## Ni₃Co₃Ru₂ [#115]
PBEsol results
D_calc: 10.36 g/cc
mean nearest-neighbor separation: 2.500 angstrom
lattice parameter a: 3.548 angstrom
c: 7.067 angstrom
mean Ru-site bond distance (CN = 12): 2.505 angstrom

## AlScGa₂O₆ [#146]
PBE results
D_calc: 5.018 g/cc
mean nearest-neighbor separation: 1.942 angstrom
lattice parameter a: 5.093 angstrom
c: 13.58 angstrom
mean Sc-site bond distance (CN = 6): 2.124 angstrom

## WNb [#65]
PBE results
D_calc: 13.56 g/cc
mean nearest-neighbor separation: 2.797 angstrom
lattice parameter a: 3.238 angstrom
lattice parameter b: 4.562 angstrom
c: 4.588 angstrom
mean Nb-site bond distance (CN = 8): 2.803 angstrom

## IrPd3Si4 [Pm]
PBE results
D_calc: 8.687 g/cc
mean nearest-neighbor separation: 2.431 angstrom
lattice parameter a: 5.585 angstrom
lattice parameter b: 3.476 angstrom
c: 6.143 angstrom
conventional unit-cell parameter β: 90.29 deg